{"formula": "Ta", "sg": "Im-3m", "case": "(110) surface, 18.6 Å film", "expt.": "Ta (Im-3m): mean surface energy = 2.5 J/m² (solid at melting point)", "xc": "LDA", "remark": "doubtful: it includes the strain energy of another functional's geometry", "surface energy [J/m2]": 2.7}
{"formula": "β-Si₃N₄(0001)", "case": "5.8-Å-thick slab", "xc": "r2SCAN", "ionization energy [eV]": 6.3}
{"formula": "rhombohedral SnHfGe₂(112̄0)", "sg": "R3m", "case": "4.3-Å-thick slab", "xc": "PET-OMat-S (machine-learned potential)", "remark": "doubtful: the cells may differ in a second way, such as a distortion that only some of them made, so their differences needn't come from the stated change", "surface energy [J/m2]": 0.5}
{"formula": "Al4As3P", "sg": "P-43m", "xc": "PBEsol", "mean electron effective mass [m_e]": 0.30}
{"formula": "wurtzite AlP(112̄0)", "case": "3.9-Å-thick slab", "expt.": "bulk AlP (phase not stated): band gap = 2.45 eV (approximate)", "xc": "GLLB-SC", "calculated band gap [eV]": 4.1}
{"formula": "cubic Hf₃SnO₈", "sg": "P4̄3m", "case": "neutral O vacancy (V_O) (3-fold site), periodic cell with 24 atoms", "xc": "PBE", "mean outward shift of the defect site's first shell of neighbours [Å]": 0.092, "largest shift of a host atom [Å]": 0.590}
{"formula": "hexagonal MgFeB₄(112̄0)", "sg": "P6/mmm", "case": "9.0-Å-thick slab", "xc": "PBEsol", "density of states within about 0.2 eV of the Fermi level [states/eV per atom]": 0.459, "spin polarisation near the Fermi level [%]": 7.85, "largest spin moment on one atom [μB]": 1.860}
{"formula": "Sb2SeTe2", "sg": "Cm", "case": "(010) surface, 4.2 Å film", "xc": "PBE", "mean distance to the nearest neighbour [Å]": 2.705, "distance between the film's outermost nuclei [Å]": 4.709, "shortest distance between two atoms [Å]": 2.579}